According to r²SCAN+SOC, RhRu3 (100) (#44) (4.0 Å thick film) has an E_vac − EF of 4.51 eV.
According to r²SCAN+rVV10, F2ORe (#12) has an a-axis lattice constant of 11.79 Å, a b of 3.705 Å, a cell length c of 5.434 Å, a theoretical density of 7.334 g/cm^3, an average nearest-neighbor distance of 1.882 Å and a ∠(a, c) of the conventional cell of 113.6 °.